BAl2N3 (Cc), +1% biaxial strain in the (100) plane by HSE => calculated minimum vertical band gap 4.545 eV